Simulation summary

1. bare Mo(110), bis(cyclopentadienyl)dihydridomolybdenum adsorbed, 1.12 nm² cell: optB88-vdW//r2SCAN+rVV10 (remark: not checked against measurements; the adsorbed molecule has a nearly broken bond) molecular ΔE_ads (negative for binding) -3.04 eV
2. gas-phase reaction PH2(OH) → PH + H2O: r2SCAN-D4//PBE0-D3(BJ) (remark: not checked against measurements) ΔH_rxn at 298 K 194.8 kJ mol⁻¹
3. gas-phase ion-pair formation e⁻ + iPrNH2 → CH3CH(CH2)NH2⁺ (rearranged) + H⁻ + e⁻, parent molecule: isopropylamine: ωB97M-V//ωB97X-D3(BJ) (remark: not checked against measurements) 0 K thermochemical threshold energy 8.24 eV
4. gaseous Mo(allyl)(CO)2, name: (allyl)dicarbonylmolybdenum: PBE0-D3(BJ)//ωB97X-D3(BJ) (remark: not checked against measurements) anion VDE 2.09 eV
5. TaI5 on the hydroxylated (0001) face of alpha-phase Al2O3 bearing 15.3 bridging OH nm⁻², 0.73 intact molecules per nm²: ωB97M-V//r2SCAN+rVV10 (remark: not checked against measurements; a bond of the surface opens) adsorption energy, defined as E(adsorbate/surface) − E(surface) − E(free adsorbate) -1.77 eV
6. isolated Br⁰–Rh⁰ atom pair, best candidate found for the electronic ground state: scalar-relativistic r2SCAN highest occupied molecular orbital (HOMO) energy at r = 0.9 Å -5.95 eV, highest occupied molecular orbital (HOMO) energy at r = 1 Å -5.16 eV, highest occupied molecular orbital (HOMO) energy at r = 1.1 Å -4.75 eV, highest occupied molecular orbital (HOMO) energy at r = 1.2 Å -5.19 eV, highest occupied molecular orbital (HOMO) energy at r = 1.3 Å -5.40 eV, highest occupied molecular orbital (HOMO) energy at r = 1.4 Å -5.48 eV
7. α-quartz SiO2 [P3_221, #154], phosphorus–magnesium complex (PSi–MgSi), charge -1, C1 symmetry, atom: the defect's P, with 4 O as neighbours: DFT-r2SCAN on-site IFC along the stiffest principal axis (rest of the lattice fixed) 87.1 eV/Å², on-site force constant along the intermediate principal axis (all other atoms fixed) 56.9 eV/Å², smallest eigenvalue of the on-site force-constant matrix with all other atoms held fixed 55.9 eV/Å²
8. (116) symmetric tilt boundary with tilt axis [1-10] in C11b MoSi2: LAK + Landauer transport (remark: the same calculation in r2SCAN missed its lab check on pure metals' clean boundaries; sensitive to the cell, as the crystal has few channels) AR 3.93 fΩ m², R̄ 31.8 %, Landauer G/A 0.08085 ×10¹⁵ S/m²
9. Rh(C2H4)(acac)/Rh(111), acac: acetylacetonate: rev-vdW-DF2 longest C-O bond length in the adsorbate 1.33 Å
10. an O vacancy in amorphous In-Ga-Zn oxide (In:Ga:Zn = 4:1:1), 174-atom sample no. 6: HISS (remark: a learned potential made the glass; not checked against measurements) minimax barrier for long-range diffusion starting at the lowest-energy site, charge state +2 1.65 eV
11. pristine Ir(111), C atom (bonded to H, 2 C and Ru; one of 7 alike) of intact adsorbed Ru(EtCp)2, adsorbed at an areal density of 0.98/nm²: r2SCAN+rVV10 (remark: partly dissociated, with a bond stretched by over 18%; at best metastable, as a reacted form is lower) r(C-H) 1.08 Å, d_min(C–C) 1.41 Å, longest C–C bond length 1.47 Å, r(C-Ru) 2.17 Å, perpendicular height above the outermost heavy atom of the adsorbate-free substrate 3.1 Å
12. the gas-phase reaction SiCl(OH)3 → SiCl(OH)2 + OH: r2SCAN-D4//PBE0-D3(BJ) (remark: not checked against measurements) bond dissociation enthalpy, ΔH_298 537.0 kJ mol⁻¹
13. amorphous InGaZnO4 (cooled at 3 K/ps), O atom (bonded to 1 In and 2 Ga at 1.81 to 2.10 Å), defect-free, quenched sample 3: HSE06 on r2SCAN geometries (remark: such values missed their lab check; a learned potential made the glass) ¹⁷O C_Q 3.87 MHz
14. slab model of the orthorhombic Pca21 ZrO2 (100) surface (free-standing, 6 cation layers), polar axis along c, 3 H2O adsorbed on each surface per 26 Å² cell: HSE06 on r2SCAN+rVV10 geometries (remark: not checked against measurements; some molecules are loosely bound and turn easily; sensitive to the arrangement of H; the k-mesh can miss a band edge) depth of the valence band maximum below the higher of the two surface vacuum levels 7.47 eV, ionization energy of the surface with the lower vacuum level 7.43 eV, electron affinity of the surface with the higher vacuum level 1.78 eV, E_EA on the low-vacuum-level side of the slab 1.74 eV, computed band gap E_g (counting any surface states) 5.69 eV
15. amorphous ternary oxide containing indium and gallium in a mole ratio of 1 to 5, O atom (bonded to 1 In and 2 Ga; 2.61 Å from the defect) at interstitial H (charge -1; as a hydroxyl; nearest metals Ga at 2.6 Å, Ga at 2.6 Å, In at 2.8 Å, Ga at 3.1 Å and Ga at 3.1 Å): HSE06 on r2SCAN geometries (remark: such values missed their lab check; a learned potential made the glass; metals trap two of the electrons, and in HSE06 such forms are almost never as stable as charge +1) ¹⁷O C_Q 5.96 MHz
16. Ti5Si3 [P6_3/mcm, #193], tantalum diffusing by the vacancy mechanism, Ti-site substitutional–vacancy pair, vacancy also on the Ti site: RPBE on r2SCAN geometries (remark: the same calculation in r2SCAN missed its lab check) activation energy for diffusion with a frozen-in vacancy concentration 2.85 eV